amorphous Al2O3 with 7.2 OH per nm², MoCl5 adsorbed on a full inhibitor layer of butanoic acid (bound by nPrCOOH + OH* → C4H7O2* + H2O; 4.5 per nm²), less one molecule per cell,, 1.11 nm² cell by optB88-vdW//r2SCAN+rVV10 (remark: not checked against measurements; one patch of a glass that a learned potential made; the reference layer relaxed to a lower form; the slab has a lower form) -> molecular adsorption energy (negative if bound) -1.56 eV